Simulation summary

Formula  System  Method  Remark  Adsorption energy before reaction (negative if bound) [eV]  Reaction energy (from the separated reactants to the separated products) [eV]  Reaction energy (from the separated reactants to the adsorbed products, before desorption) [eV]  Desorption energy of the gaseous product [eV]
α-cristobalite SiO2(101) with 4.9 single silanols per nm²  reaction O-MoCl4* + BEt3 → O-MoEtCl3* + BEt2Cl (ligand swap with a co-reactant; following O-H* + MoCl5 → O-MoCl4* + HCl; the grafted Mo is bonded to one O of the surface), 1.63 nm² cell  r²SCAN+rVV10  not checked against measurements  -0.43  -0.18  -0.39  0.21